{"compound": "(101)-oriented alpha-cristobalite SiO2 with 4.9 Q3 Si-OH surface sites per nm²", "system": "band of the antisymmetric Si-Cl stretch of Cl bonded to Si (3 modes per cell) at the reacting site after the step O-SiMe3* + Si2Cl6 → O-Si(SiCl3)Cl2* + SiMe3Cl (earlier: SiMe3(NMe2) binds at O-H and loses NMe2 as HNMe2; SiCl3 = trichlorosilyl), slab model with a cell area of 1.6 nm²", "method": "r2SCAN+rVV10", "remark": "the product may have lower forms", "average length of the stretching bonds [Å]": 2.036, "longitudinal Cartesian force constant between the bonded atoms [eV/Å²]": 15.6}